Formula, System, Theory, Remark, Reverse barrier [eV]
"otherwise clean Si0.5Ge0.5(001)-2×1, strained to the lattice of Si (−2.0%)", "reaction GaCl2* → GaCl* + Cl* (decomposition of an adsorbed fragment; the group's Cl moves to a surface Ge atom that is two bonds from its site, and its Ga atom bonds to a surface Si atom that is two bonds from its site) at the two atoms of one dimer (Si-GaCl2 and Si-Cl), 2.36 nm² cell", r2SCAN+rVV10, "this method missed its lab check on barriers; may be too high, as neighbouring dimers tilt alike at a saddle; one random arrangement of the alloy; other bonds change too; the saddle may be that of another motion; the surface rearranged as it relaxed", 0.80